HSE06 run on tetragonal Sr₂MgAg₃Al₄ (space group No. 115), neutral interstitial silver, 30 atoms per supercell finished: electronic density of states near the Fermi level (within about 0.4 eV) = 0.419 states/eV per atom
rev-vdW-DF2 run on A15 Cr₃Rh, nickel on the rhodium site, 1 in every 8 substituted finished: electronic density of states near the Fermi level (within about 0.4 eV) = 1.431 states/eV per atom
AM05 run on WMoGe2Si2 (space group Amm2), neutral Mo vacancy, 36-atom cell finished: electronic density of states near the Fermi level (within about 0.4 eV) = 0.170 states/eV per atom
PBEsol run on trigonal RuCu₃Al₆ (space group No. 156), cadmium on the aluminum site (site 1 of 6), 1 in every 18 substituted finished: electronic density of states near the Fermi level (within about 0.4 eV) = 0.235 states/eV per atom
r2SCAN run on NbCu2Zn3 (space group P4/mmm), Li substituting for Zn (14-fold site), 1 in 12 finished: electronic density of states near the Fermi level (within about 0.4 eV) = 0.341 states/eV per atom
rVV10 run on TaPt3Se8 (space group P-3m1), S substituting for Se (site 2 of 4), 1 in 24 finished: electronic density of states near the Fermi level (within about 0.4 eV) = 0.329 states/eV per atom
rVV10 run on monoclinic HfTaTi₂Se₈ (space group No. 8) finished: electronic density of states near the Fermi level (within about 0.4 eV) = 0.436 states/eV per atom
HSE06 run on monoclinic Ba₂C₂Cl (space group No. 15) (remark: doubtful: the average over energy may be far from the value at the Fermi level itself, and can even change the other way) finished: electronic density of states near the Fermi level (within about 0.4 eV) = 0.319 states/eV per atom
r2SCAN run on hexagonal Mn₄SnSb₃ (space group No. 187), neutral manganese vacancy (next to 2 Mn and 6 Sb), 32 atoms per supercell finished: electronic density of states near the Fermi level (within about 0.4 eV) = 0.392 states/eV per atom, spin polarization P close to the Fermi level = 16.50 %, total spin moment per cell = 52.95 μB, highest spin magnetic moment among all atomic sites = 4.003 μB
r2SCAN run on monoclinic TaRu₃ (space group No. 12), neutral tantalum vacancy, 32 atoms per supercell finished: electronic density of states near the Fermi level (within about 0.4 eV) = 1.085 states/eV per atom
r2SCAN run on tetragonal SrIr₂GaSn (space group No. 129), neutral interstitial carbon, 30 atoms per supercell finished: electronic density of states near the Fermi level (within about 0.4 eV) = 0.434 states/eV per atom
HSEsol run on monoclinic TaRu₆Al₅ (space group No. 12), nickel on the ruthenium site (next to 7 Al, 6 Ru and 1 Ta), 1 in every 18 substituted finished: electronic density of states near the Fermi level (within about 0.4 eV) = 0.394 states/eV per atom
TM run on trigonal Ba₆NiCu (space group No. 163) finished: electronic density of states near the Fermi level (within about 0.4 eV) = 1.020 states/eV per atom
r2SCAN run on tetragonal YLuCu₄O₈ (space group No. 82) finished: electronic density of states near the Fermi level (within about 0.4 eV) = 0.240 states/eV per atom, spin polarization P close to the Fermi level = 87.63 %, highest spin magnetic moment among all atomic sites = 0.322 μB, mixing enthalpy with respect to I41/a LuCu₂O₄ and I41/a YCu₂O₄ = 0.235 meV atom⁻¹
r2SCAN+rVV10 run on hexagonal Ca₂PdCuP₂ (space group No. 187), silver on the palladium site, 1 in every 4 substituted (remark: doubtful) finished: electronic density of states near the Fermi level (within about 0.4 eV) = 0.185 states/eV per atom
r2SCAN run on LaMn2Al2C (space group P4/mmm), neutral C-on-Al antisite, 24-atom cell finished: electronic density of states near the Fermi level (within about 0.4 eV) = 0.531 states/eV per atom, spin polarization P close to the Fermi level = 9.82 %
r2SCAN+SOC run on hexagonal Y₆AlTe₂ (space group No. 189), neutral interstitial yttrium, 27 atoms per supercell finished: electronic density of states near the Fermi level (within about 0.4 eV) = 0.963 states/eV per atom
PBEsol run on monoclinic InAl₅N₃As₃ (space group No. 8), germanium on the arsenic site (site 2 of 3), 1 in every 9 substituted finished: electronic density of states near the Fermi level (within about 0.4 eV) = 0.120 states/eV per atom
r2SCAN run on tetragonal Fe₅PtPd₄ (space group No. 123), lithium on the palladium site (site 1 of 2), Li doping level: 25% finished: electronic density of states near the Fermi level (within about 0.4 eV) = 0.657 states/eV per atom, spin polarization P close to the Fermi level = -59.26 %, total spin moment per cell = 16.65 μB, highest spin magnetic moment among all atomic sites = 3.255 μB
HSE06 run on rhombohedral NiAuCu₂Zn₄ (space group No. 166) finished: electronic density of states near the Fermi level (within about 0.4 eV) = 0.226 states/eV per atom
r2SCAN run on trigonal BaSrPd₂P₂ (space group No. 164), sulfur on the phosphorus site, 1 in every 8 substituted (remark: doubtful) finished: electronic density of states near the Fermi level (within about 0.4 eV) = 0.474 states/eV per atom
BLYP run on Ba4Ag3Ga (space group Pmm2) finished: electronic density of states near the Fermi level (within about 0.4 eV) = 0.776 states/eV per atom
HSE06 run on rhombohedral HfTa₂Nb₂C₅ (space group No. 166), neutral niobium vacancy, 40 atoms per supercell finished: electronic density of states near the Fermi level (within about 0.4 eV) = 0.219 states/eV per atom
HSE06 run on delta-AuSn (space group P63/mmc), Ga substituting for Au, 25% Ga finished: electronic density of states near the Fermi level (within about 0.4 eV) = 0.336 states/eV per atom